- nickel osmium arsenide NiOs15As32 (C2/m), interstitial hydrogen atom (H_i): the study of a defect (r2SCAN, against HSE06's band edges) ΔHf of the defect at EF = E_VBM + Eg/2 in its most favorable growth limit 1.35 eV
- intermetallic LiMgPt2 (Fm-3m): r2SCAN E_f -0.7 eV atom⁻¹
- intermetallic HfCo2 (P63/mmc): r2SCAN total magnetic moment per atom 0.8 μ_B/atom
- mercury beryllium telluride HgBe7Te8 (Pm): r2SCAN E_f -0.4 eV atom⁻¹
- P32Si8Sn7TiZn16 (P-4): r2SCANh total magnetic moment per atom 0.0 μ_B/atom
- scandium indium iodide ScInI6 (R3): r2SCAN E_f -1.0 eV atom⁻¹
- Zr7TaNi8As8 (Pm): r2SCAN mean atomic volume 15 Å³/atom
- Ca2I4SeSn (Cmcm): r2SCAN E_f -1.4 eV atom⁻¹
- chromium cobalt arsenide CrCoAs (P-62m): r2SCAN total magnetic moment per atom 1.4 μ_B/atom
- ordered K1.5Na0.5HfTe3 (C2/m): r2SCAN+rVV10 mean atomic volume 33 Å³/atom
- cesium indium aluminum fluoride Cs6In5AlF18 (P-3m1): r2SCAN+rVV10 mean atomic volume 19 Å³/atom
- AsBiBr2Mg (R3m): HSE06+D3 mean atomic volume 28 Å³/atom